Within PBE, orthorhombic TaVO₅ (tantalum vanadium oxide) in Pmn2₁ is found to have a lattice constant a of 3.756 Å, a lattice constant b of 3.981 Å, a lattice constant c of 12.48 Å, a density of 5.551 g/cm³, a mean distance to the nearest neighbour of 1.788 Å and a shortest distance from O to its first shell of neighbours of 1.598 Å.